Q: What does r2SCAN+rVV10 give for Rb2K2CdAs2 in R-3m?
A: The bulk modulus B_0 is 16 GPa.

Q: What does r2SCAN+rVV10 give for orthorhombic BaBAsS4 in Pnma?
A: The bulk modulus B_0 is 32 GPa.

Q: What does r2SCAN give for tetragonal Pb2CO3Br2 in P4/mbm?
A: The bulk modulus B_0 is 42 GPa.

Q: What does r2SCAN give for orthorhombic SnGaIrCa in Amm2?
A: The bulk modulus B_0 is 75 GPa.

Task: estimate the r2SCAN result for MgMnN2 in R-3m.
Answer: bulk modulus B_0 218 GPa

Task: estimate the r2SCAN result for Sr2Cu3Al6 in P-62m.
Answer: bulk modulus B_0 66 GPa

Task: estimate the r2SCAN result for monoclinic TiZrCa2N4 in P2/m.
Answer: bulk modulus B_0 182 GPa

Q: What does r2SCAN+rVV10 give for rhombohedral Pt3PdSe8 in R-3m?
A: The bulk modulus B_0 is 40 GPa.

Task: estimate the r2SCAN result for tetragonal InAuTi2 in P4/mmm.
Answer: bulk modulus B_0 127 GPa

Q: What does r2SCAN give for La4Ni2Al5 in P2/m?
A: The bulk modulus B_0 is 58 GPa.

Task: estimate the r2SCAN result for triclinic BaGaB4O8(OH)·H2O in P-1.
Answer: bulk modulus B_0 61 GPa

Q: What does r2SCAN give for tetragonal Rh2NiCo in I-4m2?
A: The bulk modulus B_0 is 227 GPa.